Calculated properties

formula & symmetry & case & theory & remark & result \\
\hline
ordered In0.25Sc0.75N & P-6m2 & applied [11-20]–[0001] shear of +2.25% & PBE+D3(BJ)-ATM & - & orientationally averaged effective hole mass (harmonic average) 0.299 m0; energy difference ΔE with respect to the unstrained lattice 2.386 meV atom⁻¹; shear stress 2.487 GPa \\
CuBiF4 & R-3m & - & GGA-PBE & doubtful & orientationally averaged effective hole mass (harmonic average) 7.153 m0 \\
SnSb2Te4 & - & ultrathin sheet, +0.75% in-plane biaxial strain & r²SCAN & doubtful & orientationally averaged effective hole mass (harmonic average) 0.168 m0 \\
GeSi2N4 & P21/m & +0.8% uniaxial strain along [001] & GGA-PBE & - & orientationally averaged effective hole mass (harmonic average) 1.178 m0; energy difference ΔE with respect to the unstrained lattice 0.607 meV atom⁻¹; stress along the uniaxial loading direction (positive for tension) 2.269 GPa \\
yttrium scandate & P6_3/mmc & +0.8% [1-100] uniaxial strain & GLLB-SC & doubtful & orientationally averaged effective hole mass (harmonic average) 1.657 m0 \\
cubic barium zirconate & - & - & revPBE & doubtful & orientationally averaged effective hole mass (harmonic average) 1.262 m0 \\
Mg2SnS3 & Immm & - & r²SCAN & - & orientationally averaged effective hole mass (harmonic average) 0.239 m0 \\
ordered Sn0.75Ge0.25O2 & P2 & - & PBEsol+U & doubtful & orientationally averaged effective hole mass (harmonic average) 2.393 m0 \\
LaLuAl2O6 & P4/mmm & 1.5 GPa & GGA-PBEsol & doubtful & orientationally averaged effective hole mass (harmonic average) 1.351 m0 \\
ScSi2TaO8 & I-4 & - & RPBE & - & orientationally averaged effective hole mass (harmonic average) 1.579 m0 \\
h-boron nitride & - & +0.75% [0001] uniaxial strain & DFT-LDA & doubtful & orientationally averaged effective hole mass (harmonic average) 1.108 m0 \\
TiSO5 & Pnma & (001)-plane biaxial strain: -0.8% & r²SCAN & doubtful & orientationally averaged effective hole mass (harmonic average) 1.476 m0 \\
cubic perovskite cesium cadmium bromide & Pm-3m & in the CsGeBr3 lattice & LDA (VWN) & doubtful & orientationally averaged effective hole mass (harmonic average) 1.228 m0 \\
LaYSc2O6 & R32 & - & GGA-PBE & - & orientationally averaged effective hole mass (harmonic average) 0.828 m0 \\
ordered Ge0.25Si0.75 & Pmn2_1 & (001)-plane biaxial strain: +1.5% & GGA-PBE & doubtful: the gap is so narrow that the bands may be inverted & orientationally averaged effective hole mass (harmonic average) 0.177 m0 \\
ordered YBiSe1.5Te1.5 & Cm & (100)-plane biaxial strain: -3% & PBE+D3(BJ) & - & orientationally averaged effective hole mass (harmonic average) 0.324 m0; energy difference ΔE with respect to the unstrained lattice 14.14 meV atom⁻¹; ⟨σ∥⟩ (tension positive) -2.552 GPa \\